monoclinic HfO₂, Zr–vacancy complex (Zr_Hf–V_O), charge +1, spin 1/2, on the O site with 3 Hf at a mean 2.08 Å, about C1 symmetry, nucleus: Hf with 6 O at 2.03 to 2.22 Å, 3.43 Å from the atom with the most spin by r²SCAN on HSE06 geometries (remark: the isotropic part lacks core polarization) -> isotropic hyperfine coupling constant of ¹⁷⁷Hf 55.6 MHz, ¹⁷⁷Hf anisotropic hyperfine parameter b (A∥ = a + 2b) 8.47 MHz